At the HSE06 ΔSCF level, an O atom (bonded to 2 Ga at 1.84 Å and 1 In at 2.34 Å; 1.7 Å from the defect's centre; 3.9 Å into the amorphous InGaZnO4 from the interface) at a Ga vacancy with added H (charge -2; 2.9 Å into the amorphous InGaZnO4 from the interface) in a stack of amorphous SiO2/amorphous InGaZnO4 heterostructure (remark: atoms' shifts narrowly missed their lab check; one small model of the interface; includes a wider rearrangement of the stack) shows an O 1s CLS vs. the same atom with the defect absent of -1.26 eV. According to r2SCAN ΔSCF, an O atom (neighbours Zn at 1.92 Å (which has 4 O), Zn at 2.08 Å (4 O), In at 2.16 Å (5 O), In at 2.28 Å (5 O); 3.24 Å from the defect) at an O vacancy (charge +2; the missing O was bonded to 1 In, 1 Ga and 1 Zn; nearest metals In at 2.6 Å, Zn at 2.7 Å, Zn at 2.8 Å, Ga at 2.9 Å and In at 3.1 Å) in amorphous InGaZnO4 (cooled at 270 K/ps) (remark: not checked against measurements; a learned potential made the glass; includes a lasting rearrangement of the glass; without the cell's charged background, about 0.2 eV higher per unit of positive charge) has an O 1s XPS binding energy shift vs. the mean over O atoms in the defect-free film of 0.19 eV. At the r2SCAN ΔSCF level, an O atom (bonded to 3 Hf at 2.04 to 2.21 Å; 3.1 Å from the defect's centre; 4.3 Å into the monoclinic HfO2(001) from the electrode's outer plane) at Al on Hf's site (2.8 Å into the monoclinic HfO2(001) from the electrode's outer plane) in a stack of monoclinic HfO2(001) slab confined between the (001) faces of two Ti3AlC electrodes (remark: atoms' shifts narrowly missed their lab check; one small model of the interface; the stack's own moments are left out) shows an O 1s CLS vs. the same atom with the defect absent of -0.33 eV. At the RPBE ΔSCF on r2SCAN+rVV10 geometries level, an O atom (in OS; bonded to S, and to Al and Ru of the surface) of reacted SOCl2 (split into OS (on Al and Ru) and 2 × Cl (on Al and Ru)) on bare (110) face of RuAl (coverage 1.00 × 10¹⁴ cm⁻²) (remark: not checked against measurements; other products may be lower) shows an O 1s binding energy plus the adsorbate-free surface's work function minus the 1s binding energy of O bonded to S in gaseous SOCl2 of -4.22 eV. According to r2SCAN ΔSCF on HSE06 geometries, an O atom (bonded to 1 Ga at 1.84 Å and 2 In at 2.12 to 2.21 Å; 5.7 Å into the amorphous In3GaZn2O8 from the interface) in a stack of amorphous HfO2 on amorphous In3GaZn2O8 (remark: atoms' shifts narrowly missed their lab check; one small model of the interface) has an O 1s core-level shift with respect to the mean binding energy in the a-In3GaZn2O8 interior of 0.08 eV. At the r2SCAN ΔSCF level, an O atom (neighbours Zn at 1.88 Å (which has 4 O), Zn at 1.91 Å (4 O), In at 2.07 Å (5 O); 3.73 Å from the defect) at an O vacancy (charge 0; the missing O was bonded to 3 In; nearest metals In at 2.0 Å, Zn at 2.2 Å, In at 2.4 Å, In at 2.5 Å and In at 2.9 Å) in a-In–Ga–Zn–O with cation ratio In:Ga:Zn = 5:1:3 (remark: not checked against measurements; a learned potential made the glass; the structure isn't a minimum in HSE06; it may ionize in a larger cell) shows an O 1s XPS binding energy shift vs. the mean over O atoms in the defect-free film of -1.00 eV. At the PBEsol ΔSCF on r2SCAN geometries level, the (O_{i}–Si_{Ga}) defect complex in monoclinic Ga2O3 (charge -1, on the Ga site with 4 O at 1.84 to 1.87 Å, atom: O with 1 Si at 1.70 Å, 2 Ga at 1.90 to 2.02 Å and 1 O at 2.22 Å, part of the defect) (remark: such values missed their lab check) shows an O 1s binding energy minus its site-averaged value in the defect-free lattice of -1.76 eV. According to PBEsol ΔSCF on HSE06 geometries, an O atom (bonded to 3 In at 2.05 to 2.16 Å; 2.5 Å from the defect's centre; 2.7 Å into the amorphous In2O3 from the interface) at an O vacancy with added NH (charge +2; 1.3 Å into the amorphous In2O3 from the interface) in a stack of amorphous HfO2 on amorphous In2O3 (remark: atoms' shifts narrowly missed their lab check; one small model of the interface; includes a wider rearrangement of the stack) has an O 1s BE shift (reference: mean peak position inside the amorphous In2O3, defect absent) of 0.05 eV, an initial-state contribution to the O 1s core-level shift relative to the mean line position inside defect-free amorphous In2O3 of 0.03 eV and a final-state contribution to the O 1s core-level shift relative to the mean line inside defect-free amorphous In2O3 of 0.02 eV. According to PBEsol ΔSCF on r2SCAN+rVV10 geometries, an O atom (in Cl3GaHHfO2; bonded to H and Ga; accepting an H bond from O) of the adsorbed product of the step Ga-O-H* + HfCl4 → Ga-O-HfCl3* + HCl (earlier: GaMe3 binds at O-H and loses Me as CH4, then H2O replaces the grafted group's Me with OH, releasing CH4 (twice)) on α-cristobalite SiO2(101) with 4.9 Q³ silanols/nm² (coverage 0.61 × 10¹⁴ cm⁻²) (remark: not checked against measurements; the product may have lower forms) has an EB(O 1s) − EB(O 1s of O bonded to 2 H in gas-phase H2O) of -1.98 eV. According to HSE06 ΔSCF, an O atom (bonded to 2 Al at 1.75 to 1.81 Å and 1 Zr at 2.11 Å; 2.2 Å from the defect's centre; 1.2 Å into the amorphous Al2O3 from the interface) at interstitial H (charge -1; 0.1 Å into the amorphous Al2O3 from the interface) in a stack of amorphous ZrO2 on amorphous Al2O3 (remark: atoms' shifts narrowly missed their lab check; one small model of the interface; includes this model's interface dipole) has an O 1s BE shift (reference: mean peak position inside the amorphous ZrO2, defect absent) of 0.14 eV. At the PBEsol ΔSCF on r2SCAN geometries level, an O atom (bonded to 4 Al at 1.77 to 2.22 Å; 5.4 Å into the amorphous Al2O3 from the electrode's outer plane) in a stack of amorphous Al2O3 film with W(110) top and bottom electrodes and 6.2 × 10¹⁴ cm⁻² of extra oxygen (remark: atoms' shifts narrowly missed their lab check; one small model of the interface; the stack has a lower, rebuilt form; the shift's zero is unsure by a few tenths of an eV) shows an O 1s core-level shift with respect to the mean binding energy in a-Al2O3 3–5.5 Å from the metal of -0.10 eV, an O 1s BE shift excluding final-state screening, referenced to the mean line of the amorphous Al2O3 region 3 to 5.5 Å from the metal of -0.19 eV and a final-state part of the O 1s CLS (vs. a-Al2O3 mean, 3–5.5 Å from the metal) of 0.09 eV. At the HSE06 ΔSCF on r2SCAN geometries level, the Ru_{Zr} defect in monoclinic ZrO2 in P2_1/c, #14 (charge -2, atom: O with 3 Zr at 2.12 to 2.24 Å and 1 Ru at 2.34 Å, 2.3 Å from the defect) (remark: such values missed their lab check) shows an O 1s core-level shift relative to the same site in the perfect crystal of -0.88 eV and an O 1s binding energy minus its site-averaged value in the defect-free lattice of -0.63 eV. According to HSE06 ΔSCF on r2SCAN geometries, an O atom (neighbours In at 2.08 Å (which has 5 O), In at 2.14 Å (6 O), In at 2.18 Å (6 O)) in amorphous oxide of In and Ga in the atomic ratio 1:1 (defect-free, melt-quenched sample 1) (remark: not checked against measurements; a learned potential made the glass) has an O 1s XPS binding energy shift vs. the mean over O atoms in the defect-free film of -0.89 eV. According to LAK ΔSCF on r2SCAN geometries, an O atom (neighbours Ga at 1.88 Å (which has 5 O), Ga at 2.02 Å (6 O), In at 2.17 Å (6 O), In at 2.33 Å (6 O); 2.68 Å from the defect) at an O vacancy (charge +2; the missing O was bonded to 1 In and 2 Ga; nearest metals Ga at 2.1 Å, In at 2.1 Å, Ga at 2.2 Å, Ga at 2.6 Å and Ga at 3.4 Å) in amorphous oxide of In and Ga in the atomic ratio 1:2 (remark: not checked against measurements; a learned potential made the glass; includes a lasting rearrangement of the glass; without the cell's charged background, about 0.2 eV higher per unit of positive charge) has an O 1s XPS binding energy shift vs. the mean over O atoms in the defect-free film of 0.25 eV. According to HSE06 ΔSCF on r2SCAN+rVV10 geometries, an O atom (bonded to H and C, and to Hf of the surface) of intact adsorbed HCOOH on bare monoclinic HfO2(-111) (coverage 0.76 per nm²) (remark: not checked against measurements; at best metastable, as a reacted form is lower) has a BE(O 1s) − BE(O 1s of O bonded to H and C in gaseous HCOOH) of -2.49 eV. At the PBEsol ΔSCF on HSE06 geometries level, an O atom (bonded to 1 Al at 1.88 Å and 2 Hf at 2.05 to 2.16 Å; 2.8 Å from the defect's centre; 1.7 Å into the amorphous HfO2 from the interface) at an O vacancy (charge +2; 3.1 Å into the amorphous HfO2 from the interface) in a stack of amorphous HfO2 on amorphous Al2O3 (remark: atoms' shifts narrowly missed their lab check; one small model of the interface) shows an O 1s CLS vs. the same atom with the defect absent of 0.77 eV, an O 1s chemical shift due to initial-state effects, relative to the same atom in the defect-free system of 0.84 eV and a final-state (screening) contribution to the O 1s binding energy shift relative to the same atom in the defect-free structure of -0.07 eV.